Calculated properties

Compound; Space group; System; Method; Remark; Result
dissociation of adsorbed SiBr₂N(CH₃)₂ into SiBrN(CH₃)₂* and Br* on Si-terminated TaSi₂(10-12); -; -; rev-vdW-DF2; -; "Si-Br bond length in the transition state (breaking bond) 2.90 angstrom; imaginary frequency of the transition state (magnitude, rigid slab) 57 cm^-1; q_Bader(ads) at the TS -0.74 e; ΔE_ZPE‡ for the forward reaction -0.02 eV"
clean Ge(001)-2×1; -; "reaction SiH3CH3(g) → SiH2CH3* + H* (dissociative adsorption; SiH2CH3 goes to the Ga atom and H to the Ge atom) at the two atoms of one dimer (bare Ge and bare Ga), 2.56 nm² cell"; rev-vdW-DF2//r2SCAN+rVV10; "not checked against measurements; one fragment hasn't reached its own site; other bonds change too"; energy of the product relative to the separated reactants 0.08 eV
surface-hydroxylated m-ZrO₂(-111) (4.5 OH_br/nm²); -; Mo atom (bonded to 2 O and 2 Cl, and to 2 O of the surface) of intact adsorbed MoO2Cl2, coverage 0.75 per nm²; r2SCAN on r2SCAN+rVV10 geometries; a bond of the surface opens; Bader charge on Mo in the ground state 2.62 e
tetragonal PbTiO3; P4mm; Cu on Pb's site; r²SCAN; -; "Q_Bader(Cu), q = +1 1.27 e; Q_Bader(Cu), q = 0 1.12 e; Q_Bader(Cu), q = -1 0.75 e"
bcc Mo(110) / 44.3 O atoms per nm² / bcc W(110) junction; -; listed from the bottom up, strained by up to 0.3%, close-packed rows parallel; r²SCAN; "an idealized interface; a lower structure may exist"; net areal charge of the O from Bader (QTAIM) partitioning -49.8 e/nm²
gas-phase dissociative ionization e⁻ + SbMe2 → SbMe + CH3⁺ + 2 e⁻; -; -; CCSD(T)//ωB97X-D3(BJ); not checked against measurements; thermochemical reaction threshold ΔE(0 K) 12.01 eV
amorphous SiO₂ after drying, with exposed, strained Si and a free OH coverage of 1.4 per nm²; -; reaction O-H* + Ru(tmm)(CO)3 → O-Ru(CO)3(tmm·H)* (Ru(tmm)(CO)3 = tricarbonyl(trimethylenemethane)ruthenium), 1.45 nm² cell, gas at 10 Pa; transition-state theory on r2SCAN+rVV10; "this method missed its lab check on sticking probabilities; a lower path may exist; one patch of a glass that a learned potential made; the saddle covers only part of the step; the saddle may be that of another motion; the slab has a lower form"; "Arrhenius activation energy of the surface reaction starting from the adsorbed state at 250 °C 0.87 eV; log10 A (s⁻¹), reaction from the adsorbed state, 250 °C 12.7; log10 k_fwd (k_fwd in s⁻¹, adsorbed reactant) at 250 °C 4.3; log10 of the backward rate constant (s⁻¹) at 250 °C 3.1; log10 of the forward rate per site in s⁻¹ at 250 °C, ignoring the reverse reaction -3.5"
amorphous Al₂O₃ surface with an OH density of 7.2 nm⁻²; -; "reaction MoCl5 → MoCl4* + Cl* at a full inhibitor layer of phenol (bound by phenol + OH* → C6H5O* + H2O; 3.6 per nm²), less one molecule per cell,, 1.11 nm² cell"; rev-vdW-DF2//r2SCAN+rVV10; "not checked against measurements; one patch of a glass that a learned potential made; the slab has a lower form"; ΔE_rxn (separated reactants → adsorbed products) -0.23 eV
gaseous Te(NHMe)2⁺; -; doublet, cation of: bis(methylamido)tellurium; ωB97X-D3(BJ); -; zero-point energy correction 2.954 eV
rhombohedral BaTiO₃; R3m, #160; chlorine interstitial; r²SCAN; this charge state isn't settled; Q_Bader(Cl), q = +4 0.85 e
Dy2O3; Ia-3; Ca on Dy's site, on the 8a site with 6 O neighbours at a mean 2.28 Å; r2SCAN with HSE06 band edges + a polaron self-interaction correction; this method missed its lab check on levels; "ZPL energy for electron capture by the 0 charge state 4.48 eV; relaxation energy for electron capture in charge state 0 1.01 eV; ⟨ħω⟩ (e⁻ capture, initial q = 0) 45 meV; lower bound on the HR factor for electron capture at charge 0 22.4; classical barrier for electron capture by multiphonon emission at a center of charge 0 2.96 eV; 300 K emission peak width (FWHM) for capture of a CBM electron by the 0 charge state 0.60 eV"
Σ3 (111)[1-10] symmetric tilt grain boundary in diamond-cubic Ge; -; -; PBEsol; not checked against measurements; grain-boundary energy, γGB 0.029 J m⁻²
bare Mo(110); -; "reaction MoO2Cl2 → MoO2Cl* + Cl* at a full inhibitor layer of HCOOH (bound by HCOOH → CHO2* + ½ H2; 7.2 per nm²), 1.54 nm² cell, gas at 10 Pa"; transition-state theory on optB88-vdW//r2SCAN+rVV10; "not checked against measurements; the adsorbed precursor is ionized, so this holds only at about one per cell; the top may be a constrained point on the way into the layer; with estimated vibrations"; log10 k_fwd (k_fwd in s⁻¹, adsorbed reactant) at 400 °C -0.3
rock-salt MgO; -; argon interstitial; HSE06; -; nearest-neighbor Ar-Mg distance (charge state 0) 2.16 angstrom
bulk Si (Fd-3m) containing Ga_Si defects at a site fraction of 0.463% (2.3×10²⁰ cm⁻³); -; periodic array of neutral dopants, at the undoped r2SCAN lattice, no spin-orbit coupling; LAK on r2SCAN geometries; the same calculation in HSE06 missed its lab check; "optical m* (undoped host, RBA, same hole density p) 0.349 mₑ; unscreened plasma frequency ħω_p (rigid-band model of the undoped host, same hole density) 0.953 eV"
YCp3 adsorbed on bare Cu(111); -; coverage 1.14 per nm², intact; r2SCAN+rVV10; this method missed its lab check; E_ads (negative for stable adsorption) -1.07 eV
Si2Cl6 adsorbed on Si-terminated CoSi2(111) precovered with 2.0 Co(Cp) per nm²; -; 1.49 nm² cell; RPBE//rev-vdW-DF2; "the same calculation in rev-vdW-DF2 missed its lab check on clean surfaces; the clean surface's cell may differ in width"; change in adsorption energy relative to the clean surface (positive = weaker binding) 0.06 eV
baddeleyite-type HfO₂; -; pair made of silicon incorporated on the hafnium sublattice and carbon incorporated on the oxygen sublattice, charge +1, spin 1/2, on the O site with 4 Hf at a mean 2.20 Å, about C1 symmetry, nucleus: Hf with 7 O at 2.01 to 2.37 Å, 3.37 Å from the atom with the most spin; DD-PBE0 on HSE06 geometries; this charge is never the stable one; spin density integrated over the atom's Voronoi cell 0.006 electrons
amorphous In-Ga-Zn oxide (In:Ga:Zn = 10:1:1); -; O atom (neighbours Zn at 1.93 Å (which has 4 O), In at 2.05 Å (5 O), In at 2.08 Å (6 O)), defect-free, quenched sample 1, 1 eV broadening, energy scale calibrated to ZnO's measured peak; LAK with a full core hole on r2SCAN geometries; "not checked against measurements; a learned potential made the glass"; "O K-edge XAS peak cross-section (1st of 3 peaks) 1.00 Mb; σ_abs at O K-edge peak 2 of 3 0.78 Mb; oxygen K-edge X-ray absorption cross section at peak 3 of 3 0.73 Mb"
the reaction N2H4* → 2 NH2* on Ir(111) precovered with 1.9 (MeCp) per nm²; -; 1.61 nm² cell; RPBE//rev-vdW-DF2; the clean surface's cell may differ in width; TS energy shift, covered minus clean surface, gas-referenced 0.71 eV
C diffusion along the Σ9 (114)[1-10] symmetric tilt grain boundary in bcc W; -; -; r²SCAN; this method missed its lab check; "C interstitial migration barrier along [1-10] 1.70 eV; C interstitial migration barrier along [22-1] 3.89 eV"
amorphous InGaZnO₄ generated with a cooling rate of 270 K/ps; -; O atom (bonded to 2 In and 1 Zn at 1.95 to 2.07 Å), defect-free, quenched sample 3; r²SCAN; "such values missed their lab check; a learned potential made the glass"; "¹⁷O C_Q -4.90 MHz; EFG asymmetry parameter η 0.69"
SrTiO₃ (perovskite, 8 f.u. cell, 4 Ba in place of Sr); -; one quasi-random cell, (001) film at +3% biaxial strain, space group Ama2, pseudocubic axes a ≤ b; PBEsol; "not checked against measurements; for one orientation of the dopants; omits the quantum motion that keeps real SrTiO3 non-polar; includes local shifts around the defects"; "site-averaged Ti polar displacement δa 0.165 angstrom; average polar displacement of Ti along b 0.165 angstrom; mean polar off-centring of titanium along the c axis 0.000 angstrom"
polar orthorhombic (Pca21) ZrO₂ with La on 12.5% of the cation sites and compensating vacancies on 3.12% of the O sites; -; (111) film at 0% biaxial strain, one quasi-random Zr28La4O62 cell, single domain, axis 1 the long one and 3 along the polarization as counted from fluorite; r²SCAN; "not checked against measurements; the polar phase is strongly distorted"; "elastic constant C44 65 GPa; elastic constant C55 53 GPa; elastic constant C66 72 GPa"